Simulation summary

Within HSE06 on r2SCAN geometries, c-BN:C (F-43m) with C_B on 6.25% of B sites, 5.3×10²¹ cm⁻³ (periodic array of neutral dopants, at the undoped r2SCAN lattice, site symmetry 3m, no spin-orbit coupling) (remark: not checked against measurements; the conduction band edge is ill-defined) is found to have a doping-induced shift of the lowest sublevel of the split conduction band edge (majority spin) of -2.786 eV, a percentage spectral weight in the lowest-lying majority-spin level of the split conduction band bottom of 14 %, a doping-induced conduction band edge shift ΔEc for the second split level from the bottom (majority spin) of 0.062 eV, a majority-spin weight of the second-lowest level split from the CBM of 66 %, a majority-spin ΔECB of the third-lowest split conduction band edge level on doping of 0.942 eV and a majority-spin spectral weight of the third-lowest split conduction-band-edge level of 17 %. c-ZnS:Ga (F-43m) with Ga_Zn on 6.25% of Zn sites, 1.6×10²¹ cm⁻³ (periodic array of neutral dopants, at the undoped r2SCAN lattice, no spin-orbit coupling) was studied in HSE06 on r2SCAN geometries (remark: not checked against measurements; the conduction band edge is ill-defined), where its doping-induced shift of the lowest sublevel of the split conduction band edge (majority spin) equals -0.867 eV, its percentage spectral weight in the lowest-lying majority-spin level of the split conduction band bottom equals 53 %, its doping-induced conduction band edge shift ΔEc for the second split level from the bottom (majority spin) equals 0.545 eV and its majority-spin weight of the second-lowest level split from the CBM equals 46 %.